According to r²SCAN, missing O atom near the interface of amorphous SiO2 with amorphous InGaZnO4 (layer: amorphous SiO2, distance from interface 2: 0.1 Å, bonded atoms: 2 In + 1 Si, Fermi level: VBM of a-InGaZnO4, reference: O2 molecules) (remark: one site in one model; not checked against measurements) has a defect formation energy in charge state +1 of 4.38 eV and a defect formation energy in charge state 0 of 4.85 eV.
According to PBE0-D3(BJ), the gas-phase reaction ZnH(iBu) → ZnH + iBu (remark: the same calculation in ωB97M-V missed its lab check) has a BDE at 298 K of 277.0 kJ/mol and a molar reaction entropy Δ_rS_m at 298 K and 1 bar of 166 J/(mol K).